Calculated properties

A sulfur–nitrogen defect pair (S_Si–N_i) in Si (energetically preferred configuration in each charge state) was studied in HSE06 (remark: a charge isn't stable at this strain), where its E_v-referenced +1/0 charge-state transition energy at -2% biaxial strain in the (001) plane, most favourable orientation equals 0.922 eV, its E_v-referenced +1/0 charge-state transition energy at +2% biaxial strain in the (001) plane, most favourable orientation equals 0.864 eV and its thermodynamic transition level (+1/0) relative to the valence band maximum, uniaxial stress along [110] giving +1% strain, energetically preferred orientation equals 1.080 eV.

Te on As's site next to a vacancy of Al in zinc-blende AlAs (F-43m) (in its lowest form at each charge) was studied in HSE06 (remark: the spin is unsure; it may have changed its form; not checked against measurements), where its E_v-referenced 0/-1 charge-state transition energy at -2% biaxial strain in the (001) plane, most favourable orientation equals 0.668 eV.